Calculated properties

With DFT-HSE06, we obtain for Rb2TeSeS4 (P1) (-2.4% uniaxial strain along [001]) a computed minimum direct band gap of 2.108 eV, an orientationally averaged effective hole mass (harmonic average) of 1.532 mₑ, a strain energy of 0.664 meV per atom and a uniaxial tensile stress (negative in compression) of -0.293 GPa. Calculations on cubic CrMn2Cu (Fm-3m, no. 225) with DFT-r2SCAN yield an E_f of 0.45 eV/atom. With WC, we obtain for Cu2NbVO6 (R3) (-3% uniaxial strain along [0001]) a computed minimum direct band gap of 0.840 eV. Calculations on triclinic C7H5Br2NO2 (P-1, no. 2) (uniaxial strain ∥ [001]: -3%, transverse dimensions constant) with optB88-vdW (remark: doubtful) yield a m_e* of 5.55 mₑ. Calculations on monoclinic Mn2Pd2Ni3 (C2/m, no. 12) with PET-OMat-S (machine-learned potential) yield a K_0 of 144 GPa. With EAM (force field), we obtain for β-nickel monoaluminide a K_0 of 162 GPa. Experimentally, it has a bulk modulus of 166 GPa. With DFT (LDA), we obtain for tetragonal Na2ScH5 (P4/mmm, no. 123) an E_f of -0.26 eV/atom. With PBEsol+DMFT, we obtain for tetragonal PtFe6Ni7 (P4/mmm, no. 123) (pressurized to 6 GPa) a max. long-lived d moment (PM state) of 2.270 Bohr magnetons and a largest instantaneous d-electron local moment of 2.615 Bohr magnetons.